Calculated properties

compound	symmetry	functional	volume per atom [Å^3/atom]
Ba2TcH7	Cm, no. 8	vdW-DF3-opt2	14.0
AlIn3PAsSb2	Cm, no. 8	GGA-PBEsol	29.0